monoclinic AgP2 (#14) by r²SCAN → net moment 0.00 μB per atom
monoclinic AlInZnAs2Te (#8) by r2SCAN+rVV10 → net moment 0.00 μB per atom
hexagonal Bi4Zn3NiSc (#194) by r2SCAN+rVV10 → net moment 0.00 μB per atom
SmFeCo3B (P6/mmm) by r²SCAN (remark: 4f moments left out) → net moment 0.00 μB per atom